In3AsS2 (space group Immm), (100) surface, 7.9 Å film; HSE06 hybrid DFT; WF: 4.56 eV
HfZrVS6 (space group P312), sheet, 2 layers; DFT-LDA; WF: 6.10 eV
InGa3PSb3 (space group P1), (010) facet, 6.4 Å film; DFT (PBEsol); WF: 4.76 eV
Mn2B (space group I4/mcm), (101) surface, 4.7 Å film; DFT (PBEsol) (remark: doubtful); WF: 4.27 eV
TaWAu, (100) film, about 8 Å thick, with Cu for the outermost Au; HISS; WF: 4.03 eV
LaNiAl4Ge2 (space group R-3m), (10-10) facet, 4.7 Å film; HSE06 hybrid DFT; WF: 4.34 eV
Ba4AuAg2 (space group C2/m), (010) facet, 12.0 Å film; r2SCAN meta-GGA; WF: 2.45 eV
Mg5LaAg4 (space group P4/mmm), (101) facet, 9.7 Å film; HISS; WF: 3.54 eV
alpha-MoB2 (space group P6/mmm), (11-20) surface, 6.0 Å film; r2SCAN meta-GGA; WF: 5.32 eV
La4RuIr (space group Cmmm), (010) facet, 14.2 Å film; HSE06 hybrid DFT; WF: 2.68 eV
Sc4RhGa3 (space group P4/mmm), (110) facet, 7.0 Å film; HSE06 hybrid DFT; WF: 3.96 eV
Mg2Sc2Pt3 (space group R-3m), (10-11) facet, 11.6 Å film; DFT (PBEsol); WF: 3.03 eV
Pt7Sn3 (space group C2/m), (100) surface, 15.2 Å film; HSE06 hybrid DFT; WF: 4.48 eV
V10Co (space group C2/m), (100) facet, 10.4 Å film; r2SCAN meta-GGA; WF: 3.61 eV
In3Sn (space group Pm-3m), (111) facet, 10.8 Å film; HSE06 hybrid DFT; WF: 3.72 eV
Ti2NiAl (space group I4/mmm), (100) facet, 8.2 Å film; DFT (PBEsol); WF: 4.18 eV
SrCu, (11-20) film, about 8 Å thick, with Li for the outermost Cu; HSE06 hybrid DFT; WF: 2.95 eV
PdAu4Ag3 (space group I4/mmm), (100) facet, 6.1 Å film; r2SCAN meta-GGA; WF: 4.79 eV
Cu3Sn (space group P63/mmc), (11-20) facet, 13.7 Å film; DFT (PBEsol); WF: 4.54 eV
SrPdSb (space group I41md), (100) facet, 4.5 Å film; HSE06 hybrid DFT; WF: 3.19 eV
Sr2PtIn6 (space group P-3m1), (10-10) facet, 17.1 Å film; HSE06 hybrid DFT; WF: 3.10 eV
Nb2Cu, (101) film, about 8 Å thick; MGGAC; WF: 4.22 eV
Ni6Zn2N (space group Fm-3m), (111) facet, 12.5 Å film; r2SCAN+rVV10; WF: 5.36 eV
HfRhAs, (10-10) film, about 11 Å thick (on the ordered crystal's own axes), with Zr for the outermost Hf; TASK; WF: 2.71 eV